Calculated properties

crystal, space group, system, theory, remark, result
gaseous SbPhCl2, -, name: dichloro(phenyl)antimony, r²SCAN-D4//ωB97X-D3(BJ), not checked against measurements, IP_vert 9.05 eV; IP_ad 8.72 eV; vertical electron affinity 0.58 eV; adiabatic EA 1.81 eV; first VDE of the corresponding monoanion 3.22 eV
bare Cu(111) surface, -, "reaction AlMe2(OiPr) → AlMe2* + OiPr* (AlMe2(OiPr) = isopropoxodimethylaluminium), simulation cell cross-section 0.88 nm²", r²SCAN+rVV10, this method missed its lab check on barriers, activation barrier relative to the adsorbed state 0.77 eV; E_TS relative to the separated reactants -0.79 eV
gas-phase reaction Mn(MeCp)2 → Mn(MeCp) + MeCp, -, -, ωB97M-V//PBE0-D3(BJ), not checked against measurements; a ground state's spin is unsure, bond dissociation enthalpy (BDE) at 298 K 301.9 kJ mol⁻¹; G(products) − G(reactants) at 298 K and 1 bar 231 kJ mol⁻¹; G(products) − G(reactants) at 500 K and 1 bar 183 kJ mol⁻¹; G(products) − G(reactants) at 700 K and 1 bar 134 kJ mol⁻¹
hydrogen-terminated Si(001)-2×1 surface with one tin atom just beneath the reaction site, -, "reaction H* + H* → H2(g) (recombinative desorption) at the two atoms of one dimer (Si-H and Si-H), periodic surface cell, 2.36 nm²", HSE06-D3(BJ)//r²SCAN+rVV10, r2SCAN+rVV10 missed its lab check on barriers, activation energy E_a 2.57 eV; ΔE‡_rev (adsorbed products) 0.53 eV
"NMe3 adsorbed on bare Ge(100), with buckled dimers (p(2×2))", -, "molecular adsorption, coverage 0.78 nm⁻²", RPBE-D3//r²SCAN+rVV10, the same calculation in r2SCAN+rVV10 missed its lab check, "electronic adsorption energy ΔE_ads, exothermic negative -1.09 eV"
amorphous SiBCN with 8% H (modelled as Si28B24N54C8H10), -, "reaction B-N + H2 → B-H + H-N of one molecule with one B-N bond, at one 1.4 Å bond picked as typical, with the attacked B bonded to 2 N and 1 C, and the leaving N to 1 H, 1 B and 1 Si at angles of 120° and 123° to the bond, with the molecule beside it, before it reacts", r²SCAN+rVV10, the glass is a bond-switching model, partial charge of the attacked boron from Bader analysis 2.14 e; Bader charge on the leaving N atom -1.92 e; q_Bader(attacking H of the molecule) -0.02 e; atoms-in-molecules (AIM) net charge of the transferred hydrogen 0.00 e
clean GaN(0001)-2×2 with Ga adatoms, -, "band of the Ga-O stretch of OH bonded to Ga (one mode per cell) at the reacting site after the step H2O(g) → OH* + H* (at an adatom and the nearest rest atom (bare Ga and bare Ga)), supercell cross-section 1.0 nm²", rev-vdW-DF2, the product may have lower forms, ⟨d⟩ of the stretching bonds 1.835 Å
bare W(110) surface, -, "HfCl4 adsorbed on a full inhibitor layer of C6H6 (bound by C6H6 → C6H5* + ½ H2; 2.7 per nm²), simulation cell cross-section 1.48 nm²", transition-state theory on optB88-vdW//r²SCAN+rVV10, not checked against measurements; with estimated vibrations, "Arrhenius activation energy E_a,des for desorption of the intact molecule, T = 250 °C 0.58 eV; decadic logarithm of the molecular desorption rate constant in s⁻¹ at 150 °C 10.9; decadic logarithm of the molecular desorption rate constant in s⁻¹ at 250 °C 12.2"
"initially bare Ir(111), after adsorbing 11.8 Cl per nm²", -, "reaction HCl(g) → Cl(surface) + 1/2 H2(g), 0.76 nm² cell", rev-vdW-DF2//r²SCAN+rVV10, "r2SCAN+rVV10 missed its lab check; a rebuilt layer, which a real surface needn't reach", ΔE_r averaged over coverage from 0 to this value -0.44 eV
regular Al-O bond near the interface of Al2O3 on As-terminated In0.5Ga0.5As(001), -, "1.0 Å into the amorphous Al2O3 from interface 1, the upper As-terminated (001) face of In0.5Ga0.5As against Al2O3, total charge 0, reaction: Al-O + H2O → Al-OH + H-O", r²SCAN+rVV10, one path at one site in one model; the bonds that change differ from those named; the reactants have a lower arrangement; not checked against measurements, activation energy of the forward reaction 0.99 eV; energy change of the reaction (products minus reactants) -1.73 eV
ruthenium metal, "P63/mmc, no. 194", "N interstitial migration, fastest diffusion direction [001], 1 bar N2, dilute limit assumed, compound formation neglected", PBEsol + harmonic transition-state theory on rescaled r²SCAN geometries and vibrations, the same calculation in r2SCAN missed its lab check on diffusivities, common logarithm of the permeability coefficient in atoms per metre per second at 100 °C -18.3; common logarithm of the permeability coefficient in atoms per metre per second at 400 °C -2.2; common logarithm of the permeability coefficient in atoms per metre per second at 800 °C 5.4
gaseous TiCl4(SMe2), -, name: tetrachloro(dimethyl sulfide)titanium, ωB97X-D3(BJ), -, zero point energy (ZPE) 2.301 eV
gaseous MoCl3(OMe), -, name: trichloro(methoxo)molybdenum, ωB97M-V//ωB97X-D3(BJ), "the singlet is spin-contaminated, so the true gap is probably about twice this", electronic energy difference (singlet minus triplet) 0.33 eV
amorphous InGaZnO4 with a surface OH density of 6.9 nm⁻², -, "O atom (in CH4GaO; bonded to H and Ga, and to Ga of the surface) of the adsorbed product of the step O-GaMe2* + H2O → O-GaMe(OH)* + CH4 (earlier: GaMe3 binds at O-H and loses Me as CH4), surface coverage 0.86 nm⁻²", r²SCAN+rVV10, "one small patch, and a learned potential made the glass; the surface is metastable, as it has a lower form; the product may have lower forms", d(O–H) 0.96 Å; d(O–Ga) 1.99 Å; O–Ga bond length to the surface 1.91 Å; z − z(top heavy atom of the adsorbate-free surface) 0.6 Å
gas-phase bond fission of CrOBr3 yielding CrOBr2 + Br, -, -, ωB97M-V//ωB97X-D3(BJ), "not checked against measurements; unsure, as CCSD(T) disagrees", bond cleavage energy at 0 K 1.34 eV
scission of surface-bound Ti(HI)NI3 into surface-bound TiNI3 and HI on the N/Ti termination of TiN(100), -, -, rev-vdW-DF2, this method puts whole depositions too far uphill, "reaction energy relative to isolated adsorbed species, without coadsorbate interactions -0.12 eV"